Calculated properties

C3H7NS (space group P212121) was studied in r2SCAN+rVV10 shifted to the HSE06 gap, where its n(0) equals 1.75, its ion-clamped dielectric constant equals 3.08, its real refractive index (589 nm) equals 1.80, its zero-frequency electronic birefringence Δn(0) equals 0.188, its optical anisotropy Δn (589 nm) equals 0.232 and its Abbe number equals 21.
Within DFT (r2SCAN), IrS2Br (space group R-3m, no. 166) is found to have a distance to the convex hull of 74 meV atom⁻¹, a cohesive energy Ec of 3.93 eV/atom, a density of 6.77 g/cm^3 and a ΔEf with SOC of -0.344 eV/atom.
Within DFT (r2SCAN), In4Ag4Sr3 (space group Immm, no. 71) is found to have an Im ε_inter at ħω = 3 eV of 9.8 and an Im ε_inter at ħω = 5 eV of 3.2.
Mo2Mn2NaO10H3 (space group C2/m, no. 12) was studied in r2SCAN+U, where its per-atom electron population of the occupied Mn(3d) states equals 5.1, its barycentre of the filled part of the Mn 3d band referenced to the valence band edge Ev equals -2.43 eV, its per-atom electron population of the occupied Mo(4d) states equals 3.4, its barycentre of the filled part of the Mo 4d band referenced to the valence band edge Ev equals -5.37 eV, its per-atom electron population of the occupied O(2p) states equals 4.9 and its barycentre of the filled part of the O 2p band referenced to the valence band edge Ev equals -3.96 eV.
Within r2SCAN+rVV10, RhBa2P (space group Amm2, no. 38) is found to have a plasma frequency ωp of 1.32 eV, a √⟨v_F²⟩ of 3.09 ×10⁵ m/s, a bulk resistivity × electron mean free path of 101 ×10⁻¹⁶ Ω m², a minimum plasma frequency of 0.76 eV, a maximum plasma frequency of 1.99 eV and a product of resistivity and electron mean free path along the most favourable axis of 49.8 ×10⁻¹⁶ Ω m².
Within DFT (r2SCAN), InCo4As3 (space group Imm2, no. 44) is found to have a closest Co–As contact distance of 2.26 angstrom and a closest Co–In contact distance of 2.67 angstrom.
Within r2SCAN+U, SrNiCoF6 (space group P-31c) is found to have a V/N of 14.1 A^3/atom.
HgCuRbSe2 (space group P2/c, no. 13) was studied in r2SCAN+rVV10, where its ΔEf equals -0.58 eV/atom.
Within r2SCAN+U+rVV10, LiMnCl4 (space group P-1) is found to have a conduction-band effective mass of 3.30 m_0.
Within r2SCAN+rVV10, KLiSbCl6 (space group P-31c) is found to have a magnetic moment per atom of 0.11 μB/atom.
Within r2SCAN shifted to the HSE06 gap, half-Heusler PtYSb is found to have a n(0) of 4.00, an ion-clamped dielectric constant of 16.0, a real refractive index (589 nm) of 4.79, an E_onset (direct absorption, α = 1/μm) of 0.85 eV, a calculated absorption onset energy minus bandgap of 0.06 eV and an E_onset (direct absorption, α = 10/μm) of 1.55 eV.
La2CuScS5 (space group Pnma) was studied in DFT (r2SCAN), where its distance to the convex hull equals 0.0 meV atom⁻¹, its cohesive energy Ec equals 5.49 eV/atom and its density equals 4.74 g/cm^3.